[r2SCAN] Li2ZnF4 (space group #65): net moment = 0.00 μB/atom
[r2SCAN] Rb3Nd3SeS5(11-22) surface (space group #173): surface energy = 0.52 J/m2